Calculated properties

r2SCAN meta-GGA run on Tm5Y11O24 (P1) (remark: 4f moments left out) finished: net spin moment = 0.0 μ_B/atom
r2SCAN meta-GGA run on Si2TeS (P21/m) finished: net spin moment = 0.0 μ_B/atom
r2SCAN+rVV10 run on Tl3Pb4Bi (Pmna) finished: net spin moment = 0.0 μ_B/atom
r2SCAN meta-GGA run on CuMg2GaS4 (I-42m) finished: net spin moment = 0.0 μ_B/atom
r2SCAN meta-GGA run on Sm3Cu4Ge4 (Immm) (remark: 4f moments left out) finished: net spin moment = 0.0 μ_B/atom
DFT (PBEsol) run on Ti2Mo2C3 (C2/m) finished: net spin moment = 0.0 μ_B/atom
r2SCAN meta-GGA run on LaCu3 (Pnma) finished: net spin moment = 0.0 μ_B/atom
r2SCAN meta-GGA run on Au4GeO4 (P42/n) finished: net spin moment = 0.0 μ_B/atom
r2SCAN+U run on Ca3FeGe2O8 (Pmc21) (remark: the magnetic order is undecided) finished: net spin moment = 0.3 μ_B/atom
r2SCANh run on RbAgHfTe3 (P21/m) finished: net spin moment = 0.0 μ_B/atom
r2SCAN meta-GGA run on LaTaON2 (Fmmm) finished: net spin moment = 0.0 μ_B/atom
r2SCAN meta-GGA run on SrZnSn (P63/mmc) finished: net spin moment = 0.0 μ_B/atom
r2SCAN+rVV10 run on AgCuCdSnSe4 (I-4) finished: net spin moment = 0.0 μ_B/atom
r2SCAN meta-GGA run on MgRhP (P-62m) finished: net spin moment = 0.0 μ_B/atom
r2SCAN+rVV10 run on CuAlSeS (I212121) finished: net spin moment = 0.0 μ_B/atom
r2SCAN+rVV10 run on CaLaMg (P4/nmm) (remark: the magnetic order is undecided) finished: net spin moment = 0.0 μ_B/atom
r2SCAN meta-GGA run on DyCuSn2 (P4/nmm) (remark: 4f moments left out) finished: net spin moment = 0.0 μ_B/atom
r2SCAN meta-GGA run on CaCuIn5 (P4/mmm) finished: net spin moment = 0.0 μ_B/atom
r2SCAN meta-GGA run on MgCd2ZnTe4 (I-4) finished: net spin moment = 0.0 μ_B/atom
r2SCAN+rVV10 run on K4MgCl6 (Im-3m) finished: net spin moment = 0.0 μ_B/atom
r2SCAN+rVV10 run on Bi3Se2S (P-3m1) finished: net spin moment = 0.0 μ_B/atom
r2SCAN+rVV10 run on HfRhZn (Cmcm) finished: net spin moment = 0.0 μ_B/atom
r2SCAN+rVV10 run on LiMgAlH6 (P321) finished: net spin moment = 0.0 μ_B/atom
r2SCAN meta-GGA run on Bi2MgMnO6 (P21/c) finished: net spin moment = 0.0 μ_B/atom
r2SCAN meta-GGA run on HfTi6Sn4 (R-3m) (remark: the magnetic order is undecided) finished: net spin moment = 0.0 μ_B/atom
r2SCAN+rVV10 run on InS (Fm-3m) finished: net spin moment = 0.0 μ_B/atom
r2SCAN meta-GGA run on Hf5ZnSb2 (I4/mcm) finished: net spin moment = 0.0 μ_B/atom
HSE06 hybrid DFT run on AgCu2PSe4 (I-42m) finished: net spin moment = 0.0 μ_B/atom
r2SCAN meta-GGA run on GdCu4In (F-43m) finished: net spin moment = 0.0 μ_B/atom
r2SCAN meta-GGA run on Ga3AlN4 (Pm) finished: net spin moment = 0.0 μ_B/atom
r2SCAN meta-GGA run on Hf8GeSi7 (P-1) finished: net spin moment = 0.0 μ_B/atom
DFT (PBEsol) run on CoScTe (F-43m) finished: net spin moment = 0.0 μ_B/atom